{"formula": "gaseous ZrH3Cl", "case": "name: chlorotrihydridozirconium", "xc": "binary-encounter-Bethe (BEB) theory on Hartree-Fock orbitals with an ωB97M-V threshold", "remark": "not checked against measurements; Hartree-Fock's electronic state may differ from DFT's", "peak total electron-impact ionization cross section [Å²]": 9.00, "electron energy at the peak of the ionization cross section [eV]": 65}
{"formula": "gaseous SiMe3(NHtBu)", "case": "name: (tert-butylamino)trimethylsilane", "xc": "binary-encounter-Bethe (BEB) theory on Hartree-Fock orbitals with an ωB97M-V threshold", "remark": "not checked against measurements", "peak total electron-impact ionization cross section [Å²]": 24.6, "electron energy at the peak of the ionization cross section [eV]": 74}
{"formula": "gaseous ZrMeCl", "case": "name: chloro(methyl)zirconium", "xc": "binary-encounter-Bethe (BEB) theory on Hartree-Fock orbitals with an ωB97M-V threshold", "remark": "not checked against measurements; its ionization threshold is unsure; Hartree-Fock's electronic state may differ from DFT's; a ground state's spin is unsure", "peak total electron-impact ionization cross section [Å²]": 11.6, "electron energy at the peak of the ionization cross section [eV]": 64}
{"formula": "gaseous SnH(OMe)2", "case": "name: hydridodimethoxotin", "xc": "binary-encounter-Bethe (BEB) theory on Hartree-Fock orbitals with an ωB97M-V threshold", "remark": "not checked against measurements", "peak total electron-impact ionization cross section [Å²]": 12.4, "electron energy at the peak of the ionization cross section [eV]": 78}
{"formula": "gaseous RhCp(thf)", "case": "name: (cyclopentadienyl)(tetrahydrofuran)rhodium", "xc": "binary-encounter-Bethe (BEB) theory on Hartree-Fock orbitals with an ωB97M-V threshold", "remark": "not checked against measurements; Hartree-Fock's electronic state may differ from DFT's", "peak total electron-impact ionization cross section [Å²]": 28.9, "electron energy at the peak of the ionization cross section [eV]": 76}
{"formula": "gaseous Si(NH2)(OMe)", "case": "name: amido(methoxo)silicon", "xc": "binary-encounter-Bethe (BEB) theory on Hartree-Fock orbitals with an ωB97M-V threshold", "remark": "not checked against measurements", "peak total electron-impact ionization cross section [Å²]": 9.90, "electron energy at the peak of the ionization cross section [eV]": 75}
{"formula": "gaseous MoCpCl2", "case": "name: dichloro(cyclopentadienyl)molybdenum", "xc": "binary-encounter-Bethe (BEB) theory on Hartree-Fock orbitals with an ωB97M-V threshold", "remark": "not checked against measurements; Hartree-Fock's electronic state may differ from DFT's", "peak total electron-impact ionization cross section [Å²]": 20.8, "electron energy at the peak of the ionization cross section [eV]": 73}
{"formula": "gaseous AgCl(CNMe)", "case": "name: chloro(methyl isocyanide)silver", "xc": "binary-encounter-Bethe (BEB) theory on Hartree-Fock orbitals with an ωB97M-V threshold", "remark": "not checked against measurements; Hartree-Fock's electronic state may differ from DFT's", "peak total electron-impact ionization cross section [Å²]": 14.4, "electron energy at the peak of the ionization cross section [eV]": 78}
{"formula": "gaseous SiEt3Cl", "case": "name: chlorotriethylsilane", "xc": "binary-encounter-Bethe (BEB) theory on Hartree-Fock orbitals with an ωB97M-V threshold", "remark": "not checked against measurements", "peak total electron-impact ionization cross section [Å²]": 22.7, "electron energy at the peak of the ionization cross section [eV]": 72}
{"formula": "gaseous MoCpF", "case": "name: (cyclopentadienyl)fluoromolybdenum", "xc": "binary-encounter-Bethe (BEB) theory on Hartree-Fock orbitals with an ωB97M-V threshold", "remark": "not checked against measurements; Hartree-Fock's electronic state may differ from DFT's", "peak total electron-impact ionization cross section [Å²]": 16.3, "electron energy at the peak of the ionization cross section [eV]": 78}
{"formula": "gaseous GaF3(CO)", "case": "name: carbonyltrifluorogallium", "xc": "binary-encounter-Bethe (BEB) theory on Hartree-Fock orbitals with an ωB97M-V threshold", "remark": "not checked against measurements; its ionization threshold is unsure", "peak total electron-impact ionization cross section [Å²]": 7.75, "electron energy at the peak of the ionization cross section [eV]": 120}
{"formula": "gaseous Ta(NtBu)H2", "case": "name: (tert-butylimido)dihydridotantalum", "xc": "binary-encounter-Bethe (BEB) theory on Hartree-Fock orbitals with an ωB97M-V threshold", "remark": "not checked against measurements; Hartree-Fock's electronic state may differ from DFT's", "peak total electron-impact ionization cross section [Å²]": 18.5, "electron energy at the peak of the ionization cross section [eV]": 72}
{"formula": "gaseous NbH2", "case": "name: niobium dihydride", "xc": "binary-encounter-Bethe (BEB) theory on Hartree-Fock orbitals with an ωB97M-V threshold", "remark": "not checked against measurements; its ionization threshold is unsure; Hartree-Fock's electronic state may differ from DFT's", "peak total electron-impact ionization cross section [Å²]": 7.01, "electron energy at the peak of the ionization cross section [eV]": 57}
{"formula": "gaseous GaMe2(O2CH)", "case": "name: (formato)dimethylgallium", "xc": "binary-encounter-Bethe (BEB) theory on Hartree-Fock orbitals with an ωB97M-V threshold", "remark": "not checked against measurements", "peak total electron-impact ionization cross section [Å²]": 12.8, "electron energy at the peak of the ionization cross section [eV]": 85}
{"formula": "gaseous AlMe2(SiH3)", "case": "name: dimethyl(silyl)aluminium", "xc": "binary-encounter-Bethe (BEB) theory on Hartree-Fock orbitals with an ωB97M-V threshold", "remark": "not checked against measurements", "peak total electron-impact ionization cross section [Å²]": 13.8, "electron energy at the peak of the ionization cross section [eV]": 63}
{"formula": "gaseous P(OH)2", "case": "name: dihydroxophosphorus", "xc": "binary-encounter-Bethe (BEB) theory on Hartree-Fock orbitals with an ωB97M-V threshold", "remark": "not checked against measurements", "peak total electron-impact ionization cross section [Å²]": 6.69, "electron energy at the peak of the ionization cross section [eV]": 82}